Calculated properties

Task: estimate the DFT (r2SCAN) result for Li$_{Au}$ (next to 5 Au, 4 Ca and 1 Sc) in CaScAu$_{4}$ (P4/mmm, No. 123) (1 in 16).
Answer: a-axis length 3.609 Å, lattice parameter c 9.051 Å, average distance from the dopant site to its 10 nearest neighbors 2.973 Å and volume change per atom -0.177 %

Task: estimate the r2SCAN+rVV10 result for the (100) surface of CaMnOS (Cmc2$_{1}$, No. 36) (9.4 Å film) (remark: not the ground state).
Answer: magnetic moment 1.2 μB/atom

Task: estimate the hybrid DFT (HSE06) result for the (010) surface of Ag$_{2}$GeTe$_{3}$ (Cc, No. 9) (6.7 Å film).
Answer: calculated band gap 0.9 eV
As measured, bulk Ag2GeTe3 (phase not stated) has a band gap of 0.25 eV (thermal gap, transport).

Task: estimate the SOGGA result for neutral As$_{i}$ in SrAuAs (P-6m2, No. 187) (36-atom cell).
Answer: D(E) averaged from about 0.4 eV below to about 0.4 eV above E$_{F}$ 0.174 states/eV per atom

Q: What does DFT (LDA) give for Si$_{Al}$ in CaAl$_{2}$Se$_{4}$ (Cccm, No. 66) (1 in 12) (remark: doubtful: it includes the strain energy of another functional's geometry)?
A: The ΔE$_{sub}$ is 2.6 eV.

Q: What does hybrid DFT (HSE06) give for the (100) surface of K$_{2}$NaScF$_{6}$ (I4/m, No. 87) (8.9 Å film)?
A: The calculated minimum direct band gap is 6.779 eV.

Task: estimate the DFT (r2SCAN) result for Fe$_{3}$Pt$_{2}$Ni (C2/m, No. 12).
Answer: volume 13 Å³ per atom

Q: What does r2SCAN+SOC give for the (010) surface of Ge$_{3}$Se$_{4}$ (C2/m, No. 12) (5.6 Å film)?
A: The ionization potential is 4.7 eV.

Q: What does DFT (r2SCAN) give for La$_{3}$Bi$_{2}$Te (P-3m1, No. 164)?
A: The volume is 36 Å³ per atom.

Q: What does DFT (r2SCAN) give for W$_{4}$Mn$_{3}$Cr$_{5}$Ge$_{2}$Si$_{2}$ (Fmm2, No. 42)?
A: The average distance from Cr to its 14 nearest neighbors is 2.762 Å.

Q: What does r2SCAN+SOC give for a neutral S-on-Se antisite in a sheet of NbWS3Se (36-atom cell) (remark: doubtful)?
A: The vacuum work function is 6.0 eV.

Q: What does DFT (r2SCAN) give for Cu$_{4}$ZnAl (C2/m, No. 12)?
A: The a-axis length is 8.310 Å, the lattice parameter b is 3.491 Å, the lattice parameter c is 5.331 Å, the theoretical density is 7.850 g/cm3, the avg. NN distance r$_{NN}$ is 2.551 Å and the lattice parameter β (conventional cell) is 108.6 deg.